{"formula": "Hf2ZrCN2", "sg": "I4/mmm", "xc": "PET-OMat-S (machine-learned potential)", "C44 [GPa]": 135.4, "isotropic Poisson ratio (VRH)": 0.232, "polycrystalline P-wave velocity [km s⁻¹]": 6.367, "polycrystalline shear wave velocity [km s⁻¹]": 3.763, "Debye temperature (elastic) [K]": 540.2}
{"formula": "HfTa2Nb2Si5", "sg": "#160", "xc": "SevenNet-0 (machine-learned potential)", "remark": "doubtful: it relaxed to a cell whose proportions differ from the given one's by over 8%", "C44 [GPa]": 100.2, "isotropic Poisson ratio (VRH)": 0.392, "polycrystalline P-wave velocity [km s⁻¹]": 4.761, "polycrystalline shear wave velocity [km s⁻¹]": 2.009, "Debye temperature (elastic) [K]": 262.2}
{"formula": "cuprite-type silver oxide", "xc": "GGA-PBEsol", "C44 [GPa]": -2.33}
{"formula": "Ru2Ir5Co5", "sg": "#156", "xc": "PET-OMat-S (machine-learned potential)", "C44 [GPa]": 99.82, "isotropic Poisson ratio (VRH)": 0.275, "polycrystalline P-wave velocity [km s⁻¹]": 5.167, "polycrystalline shear wave velocity [km s⁻¹]": 2.878, "Debye temperature (elastic) [K]": 405.0}
{"formula": "Al", "sg": "Fm-3m", "xc": "rev-vdW-DF2", "C44 [GPa]": 28.83, "experimental value": "C44 28.2 GPa (fcc, 298 K)"}
{"formula": "ThPt5", "sg": "#191", "xc": "PET-OMat-S (machine-learned potential)", "C44 [GPa]": 75.13, "isotropic Poisson ratio (VRH)": 0.328, "polycrystalline P-wave velocity [km s⁻¹]": 4.061, "polycrystalline shear wave velocity [km s⁻¹]": 2.056, "Debye temperature (elastic) [K]": 258.3}
{"formula": "PtSe", "sg": "Fm-3m", "xc": "GGA-PBE", "C44 [GPa]": 12.64, "isotropic Poisson ratio (VRH)": 0.384}
{"formula": "MnCuAg2", "sg": "P4/mmm", "xc": "MACE-MPA-0 (machine-learned potential)", "remark": "not the ground state", "C44 [GPa]": 63.91, "isotropic Poisson ratio (VRH)": 0.360, "polycrystalline P-wave velocity [km s⁻¹]": 3.968, "polycrystalline shear wave velocity [km s⁻¹]": 1.855, "Debye temperature (elastic) [K]": 247.0}